compound & symmetry & case & theory & remark & result \\
\hline
Bi$_{2}$GeO$_{5}$ & Cmc2$_{1}$, No. 36 & (310) face, O-terminated, with O beneath, from the bulk band edges & r²SCAN & - & electron affinity 3.8 eV \\
CaNiZnSi$_{2}$ & I-4m2, No. 119 & (001) face, terminated by half a layer of Si, with Ca beneath and, on the other side, terminated by half a layer of Si, with NiZn beneath & r²SCAN & - & mean surface energy 1.46 J/m²; mean tensile surface stress averaged over directions 1.1 N/m \\
carbon (C) & Fd-3m, No. 227 & sulfur substitutional next to a phosphorus substitutional & HSE & - & net spin moment (charge +2) 1 μB; net spin moment (charge +1) 0 μB; net spin moment (charge -1) 0 μB; net spin moment (charge -2) 1 μB \\
pentamagnesium digallide (Mg$_{5}$Ga$_{2}$) & Ibam, No. 72 & (010) face, Mg-terminated, with Ga beneath & r²SCAN & - & work function 3.5 eV \\
alpha-V2O5 & Pmmn & Ti on V's site & r2SCAN+rVV10 with HSE06 band edges & - & zero phonon line (electron capture at charge 0) 1.91 eV; relaxation energy (electron capture at charge 0) 1.19 eV; mean phonon energy (electron capture at charge 0) 71 meV; lower bound on the Huang Rhys factor (electron capture at charge 0) 16.7; classical barrier to nonradiative capture (electron capture at charge 0) 0.11 eV \\
α-gallium nitride & - & substitutional cadmium on the gallium site next to substitutional carbon on the nitrogen site & HSE & - & binding energy (positive if they attract) (C_N(+1) + Cd_Ga(+1) → C_N–Cd_Ga(+2)) 3.03 eV; binding energy (positive if they attract) (C_N(0) + Cd_Ga(-1) → C_N–Cd_Ga(-1)) 0.60 eV; binding energy (positive if they attract) (C_N(-1) + Cd_Ga(-1) → C_N–Cd_Ga(-2)) -0.85 eV \\
Cs2Te2 & Pbam & Sb on Te's site & r2SCAN+rVV10 with HSE06 band edges & - & emission width at 300 K (electron capture at charge 0) 0.30 eV \\
Be$_{2}$Te$_{7}$Cl$_{6}$ & Pnnm, No. 58 & hydrogen interstitial & HSE & further charges may be stable & transition level above valence band (+1/-1) 0.99 eV; transition level below conduction band (+1/-1) 0.81 eV \\